DFT results

crystal  space group  functional  remark  heat of formation [eV/atom]
monoclinic In7P6As  Cm  HSE06  -  -0.34
Ca4Ir2Rh2AlGa  C2  r2SCAN+D3(BJ)-ATM  -  -0.66
monoclinic MnPdTe4  C2/m  r2SCAN  doubtful  -0.35
monoclinic AgPd3Au2Sn8  Pm  r2SCAN  -  -0.24
orthorhombic Mn2Fe4CoNiPd4  Pmm2  PET-OMat-S (machine-learned potential)  -  -0.02
rhombohedral RbLi2YCl6  R-3  MACE-MPA-0 (machine-learned potential)  -  -2.17
monoclinic Au2Cu8Si  C2/m  r2SCAN  -  -0.03
Sc4InC2S  P-6m2  HSE06  doubtful: it includes the strain energy of another functional's geometry  -1.12
tetragonal Hf2FePdSb2  I-42d  PBEsol  -  -0.69
orthorhombic Ba2SiTe4  Ama2  LDA  doubtful: it includes the strain energy of another functional's geometry  -1.02
rhombohedral ScHfP2  R-3m  vdW-DF2  doubtful: it includes the strain energy of another functional's geometry  -1.35
trigonal AuCu2InSn4  P-3m1  PBEsol  -  -0.06
Y6Rh4Zn3Au3  Amm2  r2SCAN  -  -0.77
Sc6Zr2O  C2/m  r2SCAN  -  -0.68
tetragonal BaPdSiGe2  I4mm  MACE-MPA-0 (machine-learned potential)  -  -0.53
monoclinic Au4Cu2Zn3  C2/m  vdW-DF3-opt1  -  -0.14